WC run on tetragonal Cd2PbO4 [I4/mmm, no. 139] finished: density of states within about 0.4 eV of the Fermi level = 0.090 states/eV per atom
GGA-PBEsol run on tetragonal Re3MoO12 [P4/mmm, no. 123], neutral O monovacancy (site 1 of 4), 32-atom cell finished: density of states within about 0.4 eV of the Fermi level = 0.280 states/eV per atom
r²SCAN run on ordered PtS0.25Se1.75, neutral Pt-on-Se antisite defect (site 1 of 5) in a sheet, 24-atom cell finished: calculated widest gap near the Fermi level = 1.427 eV, calculated gap between filled and empty levels = 1.427 eV
GGA-PBEsol run on PtCoFe6 [R-3m], neutral Fe vacancy (next to 3 Co, 10 Fe and 1 Pt), 32-atom cell finished: density of states within about 0.4 eV of the Fermi level = 0.807 states/eV per atom, spin polarisation near the Fermi level = -29.11 %, net spin moment of the cell = 69.37 μB, largest spin moment on one atom = 2.742 μB
RPBE run on monoclinic MgGeO3 [C2/m, no. 12] finished: hole mass (harmonic mean over directions) = 3.247 m_e
MACE-MPA-0 (machine-learned potential) run on orthorhombic ordered WGe0.25Si1.75 [Amm2, no. 38], In replacing Si (site 1 of 5), 1 in 21 finished: substitution energy = 2.87 eV
HSE run on Na2MnCl4 [Pbam] finished: calculated band gap = 4.93 eV
GGA-PBEsol run on rhombohedral ordered AlP0.5As0.5 [R3m, no. 160], neutral As monovacancy, under +1.2% of biaxial strain in the (0001) plane ({111} on the underlying cubic axes), 28-atom cell, from the pure elements finished: formation energy = 4.10 eV